DFT results

| Crystal | Space group | Case | Method | Remark | Result |
|---|---|---|---|---|---|
| RuSi (ruthenium monosilicide) | Pm3̄m, #221 | fully relaxed (123)[1̄1̄1] shear deformation | r²SCAN | - | lowest phonon frequency (over a small supercell's wavevectors without the translations, negative if imaginary, at 10.5% shear strain) 2.67 THz; lowest phonon frequency (over a small supercell's wavevectors without the translations, negative if imaginary, at 14% shear strain) 1.31 THz |
| Ru (ruthenium) | Fm3̄m, #225 | isotropic in-plane tensile strain, (100) orientation, out-of-plane lattice spacing optimized | r²SCAN | run without spin, though a magnetic state lies lower at the highest stress; past the first instability in r2SCAN | lowest phonon frequency (over a small supercell's wavevectors without the translations, negative if imaginary, at 6% biaxial strain) -1.51 THz; lowest phonon frequency (over a small supercell's wavevectors without the translations, negative if imaginary, at 10% biaxial strain) -4.35 THz |